First-principles data

Compound  Space group  System  Theory  Remark  Result
Ra2LaMoO6  I4/mmm  S-for-O substitution, 1-in-18 replacement  r²SCAN+SOC  -  density of states within about 0.4 eV of the Fermi energy 0.417 states/eV per atom
PdAgF4  P21/c  (001) facet, 5.6 Å thin film  r²SCAN+SOC  doubtful: a missing or small moment may come from starting with too little spin, or none  density of states within about 0.2 eV of the Fermi energy 0.892 states/eV per atom
ZrTeSe4  P2/m  -  rev-vdW-DF2  -  calculated Eg (direct) 0.712 eV
LiBi  P4/mmm  -  PET-MAD-S 1.6 (machine-learned potential)  -  formation energy -0.4 eV/atom
YCu2As2  P-3m1  -  HSE  -  density of states within about 0.4 eV of the Fermi energy 0.353 states/eV per atom
La2BiTe  R-3m  Se substituting for Te, 1 in 7  PET-OMat-S (machine-learned potential)  -  ΔE_sub -0.5 eV
Ti5Si3N  P63/mcm  neutral Ti vacancy (17-fold site), 36-atom cell  HSE  -  density of states within about 0.4 eV of the Fermi energy 0.410 states/eV per atom
Ti2V2GeSi  P4mm  Zr substituting for V, 1 in 8  r²SCAN+SOC  -  density of states within about 0.4 eV of the Fermi energy 0.599 states/eV per atom
V3Ru2  P4/mmm  -  r²SCAN  -  formation energy -0.3 eV/atom
Hf2ZrNbS8  P-3m1  Se substituting for S (site 1 of 4), 1 in 24  PET-MAD-S 1.6 (machine-learned potential)  doubtful: it includes the strain energy of another functional's geometry  ΔE_sub 0.5 eV
WNi2  P6/mmm  (10-10) facet, 10.5 Å thin film  HISS  doubtful: it includes the strain energy of another functional's geometry  specific surface energy 2.8 J/m2
Sc3RhGa2  P4/mmm  neutral Ga vacancy defect, supercell of 24 atoms  r²SCAN  -  maximum atomic displacement in the host lattice 0.203 Å
HfZr2O  Pnna  neutral Hf vacancy defect, 32-atom cell, chemical potentials of the pure elements  r²SCAN  -  ΔEf 3.0 eV
IrCu3  P63/mmc  -  SevenNet-l3i5 (machine-learned potential)  -  formation energy 0.2 eV/atom
ordered Zr0.625Ti0.375N  Cmm2  Ta-for-Zr substitution (site 1 of 4), 1-in-10 replacement  r²SCAN  -  ΔE_sub 1.5 eV
Cu2ZnGeTe4  I-4  In-for-Zn substitution, 1-in-4 replacement  PET-OMAD-S (machine-learned potential)  -  ΔE_sub 0.4 eV
Sc4Ru2GaSn  R-3m  Pb-for-Sn substitution, 1-in-4 replacement  MACE-MPA-0 (machine-learned potential)  -  ΔE_sub 0.8 eV
Ca5Au2Sn  Fmmm  Pt-for-Au substitution, 1-in-8 replacement  r²SCAN+SOC  -  density of states within about 0.4 eV of the Fermi energy 0.595 states/eV per atom
TiTa5W6  Immm  (001) facet, 20.3 Å thin film  HISS  -  density of states within about 0.2 eV of the Fermi energy 0.789 states/eV per atom
In2Sn3S7  P21/m  neutral S vacancy defect (site 2 of 7), 48-atom cell, chemical potentials of the pure elements  HSE  -  ΔEf 1.5 eV
ThTlAuS3  Cmcm  -  r²SCAN  -  hole eff. mass (directional harmonic avg.) 0.795 m_e; median photon energy of the optical transitions 4.987 eV
Ga2AlB5N8  R3m  -  GGA-PBEsol  -  average high-frequency dielectric constant 5.178; n∞ (orientational average) 2.276
Nb8Pd  Fmmm  (001) surface, 13.7 Å film  GGA-PBEsol  -  E_vac − EF 4.6 eV
indium nitride (InN)  F-43m  Br-for-N substitution, 1-in-16 replacement  SevenNet-l3i5+D3(BJ) (machine-learned potential)  -  ΔE_sub 0.0 eV